formula; case; method; remark; result
wz-GaN with a cation-site Gd concentration of 8.33%; (0001) film at +1% biaxial strain, one quasi-random Ga44Gd4N48 cell, lowest unconstrained path found for polarization reversal in 48 formula units; HSE06 on r²SCAN+rVV10 geometries; not checked against measurements; energy barrier to polarisation reversal, ΔEb 87.8 meV per formula unit
a-InGaZnO4 obtained at a quenching rate of 3 K ps⁻¹; "O atom (bonded to 1 In, 1 Ga and 1 Zn; 2.45 Å from the defect) at interstitial H (charge -1; as H on metal; nearest metals Ga at 1.6 Å, Zn at 1.8 Å, Zn at 2.5 Å, Ga at 2.6 Å and Zn at 2.7 Å)"; HSE06 on r²SCAN geometries; "such values missed their lab check; a learned potential made the glass; usually not the lowest form at this charge"; oxygen-17 quadrupolar coupling C_Q 5.81 MHz
amorphous HfO2 with 6.7 OH per nm²; "reaction C2H5* → C2H4 + H* at a full inhibitor layer of iodoethane (bound by EtI → C2H5* + I*; 1.7 per nm²), 1.19 nm² cell"; transition-state theory on ωB97M-V//r²SCAN+rVV10; "r2SCAN+rVV10 missed its lab check on layers' densities and losses; one patch of a glass that a learned potential made"; "Arrhenius activation energy Ea,f of the forward step, T = 250 °C 2.20 eV; log10 k_fwd (k_fwd in s⁻¹) at 250 °C -8.2; base-10 logarithm of the reverse rate coefficient in s⁻¹ at 250 °C -0.4; −kB d ln k_des/d(1/T) of the gaseous product at 250 °C 0.40 eV; common logarithm of k_des in s⁻¹ for the volatile product at 250 °C 11.2"
Si(100)-(2×1), with one H on each dimer atom; reaction Si-H* + SiH3Cl → Si-SiH2Cl* + H2, 1.18 nm² cell, gas at 10 Pa; transition-state theory on ωB97M-V//r²SCAN+rVV10; "r2SCAN+rVV10 missed its lab check on sticking probabilities; with estimated vibrations"; log10 of the forward rate constant from the adsorbed state (s⁻¹) at 250 °C -9.7
bare Ru(0001); "reaction RuCp2 → C10H9Ru* + H* (by C-H scission; RuCp2 = bis(cyclopentadienyl)ruthenium) at a full inhibitor layer of 3-hexyne (bound by hexyne → C6H9* + ½ H2; 3.2 per nm²), less one molecule per cell,, 1.57 nm² cell, gas at 10 Pa"; transition-state theory on optB88-vdW//r²SCAN+rVV10; "not checked against measurements; an unconfirmed saddle; with estimated vibrations"; "kB T² d ln k/dT for the reaction from the adsorbed state at 250 °C 1.25 eV; log10 of the forward rate constant from the adsorbed state (s⁻¹) at 250 °C 0.0; base-10 logarithm of the reverse rate coefficient in s⁻¹ at 250 °C 8.8; log10 of the reaction probability per surface collision at 250 °C -11.0"
(101) face of alpha-cristobalite SiO2 carrying 4.9 hydroxyls per square nanometre as single silanols; "C atom (in C6H17N2OZr; bonded to 3 H and N; C-N 1.44 Å) of the adsorbed product of the step O-Zr(NEtMe)3* + H2O → O-Zr(NEtMe)2(OH)* + HNEtMe (earlier: Zr(NEtMe)4 binds at O-H and loses NEtMe as HNEtMe), coverage 0.61 per nm²"; r²SCAN+rVV10; the product may have lower forms; "C-H bond length (min) 1.09 Å; longest C–H bond length 1.10 Å; z coordinate relative to the highest non-hydrogen atom of the slab without adsorbate 3.9 Å"
aqueous cleavage of the Si-O bond of Si(OH)2F-OSi(OH)3 (a cluster model of SiO2) by water (helped by NH4⁺); 3 further explicit waters, etchant at 1 mol/L, associative path; LC-ωPBE-D3(BJ)/SMD//B3LYP-D4; "this method missed its lab check; in ωB97M-V/SMD it lies below a neighboring minimum, so is no barrier from that side"; Gibbs free energy change at 25 °C on going from the separated reactants to transition state 4 (breaking of the Si-O bond) 54.5 kJ mol⁻¹
Zn_Cu in CuAl2(001) (θ phase, Al-terminated, site depth 1.0 Å); -; RPBE on rescaled rev-vdW-DF2 geometries; the same calculation in rev-vdW-DF2 missed its lab check on pure metals; "energy to replace one copper atom with zinc using the elemental solids as reservoirs 0.50 eV; energy of segregation from the corresponding site 3.5 Å deep to this site (negative if favorable) -0.15 eV"
the reaction C2H6* → 2 CH3* on Si-terminated NiSi2(111); -; harmonic transition-state theory on r²SCAN+rVV10//rev-vdW-DF2; the same calculation in rev-vdW-DF2 missed its lab check on barriers; "log10 of the forward rate coefficient in s⁻¹ at 200 °C -8.6; log10 of the forward rate coefficient in s⁻¹ at 300 °C -4.9; log10 of the forward rate coefficient in s⁻¹ at 400 °C -2.3; log10 kb (s⁻¹ per site, unit coverages) at 300 °C -15.4; log10 of the reactive sticking probability at 300 °C -17.1"
[Sr(HPO4)(H2O)7] (solvent: water); "square antiprismatic, singlet, ligand bound by 1 phosphoryl O, protonated at phosphoryl O; ligand, in any protonation state: phosphate"; ωB97M-V/SMD//B3LYP-D4 with no outer waters; -; "HOMO energy -9.584 eV; LUMO eigenvalue (state may have diffuse character) 0.394 eV; ΔE_solv (continuum model) -311.8 kJ mol⁻¹; dipole moment 27.15 D"
amorphous indium gallium zinc oxide with an atomic ratio of In:Ga:Zn = 2:2:1; O atom (bonded to 1 In, 2 Ga and 1 Zn at 1.93 to 2.16 Å), defect-free, quenched sample 3; LAK on r²SCAN geometries; "such values missed their lab check; a learned potential made the glass"; oxygen-17 quadrupolar coupling C_Q 3.49 MHz
O vacancy with 2 N in place of 2 O beside it near the interface of amorphous HfO2 on amorphous In3GaZn2O8; 0.5 Å into the amorphous In3GaZn2O8 from interface 1; HISS; "one site in one model; shallow levels aren't counted; the defect moves or rebonds away from this site; a nearby site is lower; a lower state of another sort isn't counted"; "thermodynamically stable charge state with EF at the valence band maximum of amorphous In3GaZn2O8 4 e; stable defect charge for the Fermi level at the bottom of the conduction band of amorphous In3GaZn2O8 -2 e"
acidic Si–C hydrolysis (cluster: Si(NH2)3-CH2SiH3, model for: SiCN, etchant: aq. H3O⁺); 3 further explicit waters, etchant at 1 mol/L, associative path; r²SCAN-D4/SMD//B3LYP-D4; "this method missed its lab check; the change with temperature is unreliable; probably overstates the barrier, as another protonated group would leave first"; "log10 k (Eyring, per bond, k in s⁻¹, 80 °C, 1 M etchant) -6.0; log10 k (Eyring, per bond, k in s⁻¹, 160 °C, 1 M etchant) -2.5"
NH2/NH-terminated amorphous Si3N4 (4.3 NH2/nm², 4.3 NH/nm²); "HfCl4 adsorbed on a full inhibitor layer of acetylacetone (enol) (bound by Hacac + NH2* → C5H7O2* + NH3; 3.4 per nm²), less one molecule per cell,, 1.16 nm² cell"; r²SCAN+rVV10; "not checked against measurements; one patch of a glass that a learned potential made; the slab has a lower form"; E_ads of the molecule (negative = bound) -1.56 eV
oxygen ingress at the Al/Ir-terminated (110) face of IrAl; 2.0 O atoms/nm², from its most stable site up to 2.15 Å deep to that 2.15 to 4.3 Å deep; RPBE on rescaled rev-vdW-DF2 geometries; "not checked against measurements; a whole plane shifted sideways, so it may depend on the slab's size"; overall barrier height excluding zero-point energy 0.77 eV
the C11b WSi2(110) / 7.1 O atoms per nm² / C11b WSi2(110) junction; listed from the bottom up, close-packed rows parallel; r²SCAN + Landauer transport; "this method missed its lab check on sharp joins of pure metals; an idealized interface; sensitive to the cell, as the crystal has few channels; a lower structure may exist"; "area-normalized resistance 12.0 fΩ m²; mean reflection coefficient for electrons 61.3 %; Landauer conductance per unit cross-sectional area 0.05099 ×10¹⁵ S/m²"
the transition state of the gas-phase oxidative addition Mo(CH2CHCH2)Cp(CO) + H2 → MoH2(CH2CHCH2)Cp(CO); singlet path, step 2 of 2; ωB97X-D3(BJ); -; "H–H distance (breaking bond) 1.28 Å; Mayer bond order of the breaking H–H bond 0.18; Mo–H distance for the shorter bond formed in the reaction 1.68 Å; molybdenum–hydrogen Mayer bond order for the shorter bond formed during the reaction 0.66; internuclear distance R(Mo–H) for the longer bond formed on going from reactants to products 1.69 Å; MBO of the longer Mo–H bond formed by the reaction 0.65"
4H-SiC; Pb dopant on a Si site, 4H polytype, hexagonal (h) Si site, neutral; GGA-PBEsol; from a small supercell, whose images affect the defect strongly; "smallest eigenvalue of the on-site force-constant matrix of Pb 22.2 eV/Å²; Pb self-force constant in the principal direction of intermediate stiffness 22.8 eV/Å²; maximum principal value of the onsite force-constant tensor Φii of the lead atom 22.8 eV/Å²"
wz-ZnO with a cation-site Be concentration of 4.17%; stress-free, one quasi-random Zn46Be2O48 cell; GGA-PBEsol; the same calculation in r2SCAN+rVV10 missed its lab check; "basal-plane high-frequency permittivity ε∞,11, 3 ∥ c 5.03; high-frequency dielectric constant parallel to the c axis 5.10"
the gas-phase dissociation ReI4⁻ → ReI3 + I⁻; -; ωB97M-V//ωB97X-D3(BJ); not checked against measurements; fragmentation energy at 0 K 2.69 eV
Al-terminated Al3Ta(110) surface with one Al atom at 1.1 Å depth replaced by Hf; -; BEEF-vdW on rescaled rev-vdW-DF2 geometries; the same calculation in rev-vdW-DF2 missed its lab check on pure metals; "energy to replace one aluminum atom with hafnium using the elemental solids as reservoirs 0.69 eV; energy of segregation from the corresponding site 4.0 Å deep to this site (negative if favorable) -0.01 eV"
cleavage of hydrogen from surface-bound CH3NH2, with CH3NH and H both staying adsorbed, on C54-TiSi2(111) terminated by silicon; -; rev-vdW-DF2; not checked against measurements; ΔE of reaction with adsorbates at infinite separation -0.36 eV
process H2O2 + SiH(OH)(GeH3)2 → H2O + Si(OH)2(GeH3)2 in the aqueous phase; undissociated molecules at 1 mol/L in pure water, no explicit solvent; PBE0-D3(BJ)/SMD//B3LYP-D4; checked against only a few measurements; ΔG of reaction (25 °C) -425.4 kJ mol⁻¹
N vacancy near the interface of SiO2 on Si3N4; 4.6 Å into the amorphous Si3N4 from interface 1, at a site bonded to 3 Si, Fermi level at the VBM of amorphous Si3N4, against N2 molecules; HSE06 hybrid DFT; "one site in one model; not converged with the cell's size; not checked against measurements"; "ΔHf (q = +2) 0.57 eV; ΔHf (q = +1) 0.84 eV; ΔHf (q = -3) 14.80 eV"